Compound & Symmetry & System & Method & Result & measured \\
\hline
delta-WN & P-6m2 & - & r²SCAN & shear modulus of elasticity 175.2 GPa; E 459 GPa & WN (phase not stated): Young's modulus 390 GPa (single crystal) \\
Heusler Ru2NbGa & Fm-3m & - & HSE & computed electronic band gap 0.07 eV & - \\
LiIn2SbO6 & Pc, no. 7 & - & r²SCAN & formation energy from the elements -1.83 eV per atom & - \\
ordered Mg1.5Cd1.5Bi2 & Pm, no. 6 & - & r²SCAN & formation energy from the elements -0.14 eV per atom & - \\
ZnPt(CN)2 & Cmcm, no. 63 & - & GGA-PBEsol & volume per atom 15.8 Å3/atom & - \\
NaMnO2 & Pmmn & - & r2SCAN+rVV10 & formation energy from the elements -2.11 eV per atom & - \\
W2Fe3Si & P63/mmc & - & r²SCAN & magnetization M 1.22 μ_B/atom & - \\
Y6CoBi2 & P-62m, no. 189 & - & LDA & volumetric mass density 7.23 g/cm3; density of states at the Fermi level 1.36 per eV per atom & - \\
Rb3NiPd2F9 & P4/mmm, no. 123 & - & r2SCAN linear response & magnon bandwidth from linear-response theory 357 meV; Weiss temperature from linear-response exchange parameters -743 K; magnon velocity from linear response 82.5 km s⁻¹; molecular-field Néel point from a linear-response calculation 985 K & - \\
Cu2InGaSe4 & I-4, no. 82 & - & HSEsol & computed minimum direct band gap 1.12 eV; volumetric mass density 5.75 g/cm3; energy relative to the most stable decomposition products 3 meV/atom & - \\
Cu3BSe4 & I-42m, no. 121 & - & HSEsol & volume per atom 18.1 Å3/atom & - \\
spinel nickel orthogermanate & - & - & r2SCAN+U & volumetric mass density 6.03 g/cm3; energy relative to the most stable decomposition products -49 meV/atom & - \\
dimercury sulfate & I-4m2, no. 119 & - & r²SCAN & magnetization M 0.00 μ_B/atom & - \\
Gd2Ir3Ga & R-3m, no. 166 & - & GGA-PBE & volumetric mass density 14.48 g/cm3; energy relative to the most stable decomposition products 10 meV/atom; cohesive energy 6.13 eV per atom; density of states at the Fermi level 0.53 per eV per atom & - \\
Y2FeNi6 & R-3m & - & r²SCAN & largest site-resolved magnetic moment 2.98 Bohr magnetons; net magnetization 0.00 T; absolute value of the spin polarization at E_F 0.0 %; FM stabilisation energy against the most favourable competing order -9 meV per magnetic atom & - \\
CoZnAs & P4/nmm, no. 129 & - & r²SCAN & volumetric mass density 7.82 g/cm3; energy relative to the most stable decomposition products 26 meV/atom; cohesive energy 3.17 eV per atom; density of states at the Fermi level 0.36 per eV per atom & - \\
CsAgSiAs2 & Cccm & - & r²SCAN & volume per atom 29.6 Å3/atom & - \\
GdC4 & Immm, no. 71 & - & r²SCAN & volumetric mass density 5.52 g/cm3; cohesive energy 6.97 eV per atom; density of states at the Fermi level 0.19 per eV per atom & - \\
Cs3Zn8Sb4As4 & P4/mmm & - & r2SCAN+rVV10 & formation energy from the elements -0.33 eV per atom & - \\
Sb2OCl8 & P-1, no. 2 & - & r2SCAN+D3 & volumetric mass density 3.00 g/cm3 & - \\
Y3Al11 & Immm, no. 71 & - & GGA-PBE & volumetric mass density 3.42 g/cm3; energy relative to the most stable decomposition products 37 meV/atom; cohesive energy 3.93 eV per atom; density of states at the Fermi level 0.34 per eV per atom & - \\
La(CN2)F & P21/m, no. 11 & - & r2SCAN+rVV10 & formation energy from the elements -1.94 eV per atom & - \\
BaFeAlO4 & P63, no. 173 & - & r2SCAN+U+rVV10 & magnetization M 0.00 μ_B/atom & - \\
LiHfCuP2 & P3m1 & - & r²SCAN & shear modulus of elasticity 71 GPa; E 174 GPa & - \\
RbCaFe4P4 & P4/mmm, no. 123 & - & r²SCAN & volume per atom 17.7 Å3/atom & - \\
Fr2Rb2V3F10 & I4/mmm, no. 139 & - & r2SCAN+U & volumetric mass density 5.59 g/cm3; energy relative to the most stable decomposition products 34 meV/atom & - \\
Lu3Bi2Zr3O8 & P4/mmm, no. 123 & - & r²SCAN & volume per atom 15.4 Å3/atom & - \\
CsAuSe3 & C2/c, no. 15 & - & r2SCAN+rVV10 & volumetric mass density 6.04 g/cm3; energy relative to the most stable decomposition products 3 meV/atom; cohesive energy 3.09 eV per atom & - \\
chalcopyrite copper indium ditelluride & - & - & r²SCAN & volumetric mass density 5.94 g/cm3; energy relative to the most stable decomposition products -31 meV/atom; cohesive energy 3.07 eV per atom & density 6.1 g/cm³ (chalcopyrite), cohesive energy 2.78 eV per atom (heat of atomization) \\
Rb3NbSe2S2 & Fmm2, no. 42 & - & HSE & computed minimum direct band gap 2.93 eV & - \\
Fe3GaO6 & Pna21 & - & r²SCAN & volume per atom 10.5 Å3/atom & - \\
NdVO3 & Pnma & transition: Néel & r2SCAN+U fit to orders, Monte Carlo & Néel temperature from energy mapping 93 K & Néel temperature 139 K (distorted perovskite, V sublattice, onset of weak ferromagnetism, magnetic measurement) \\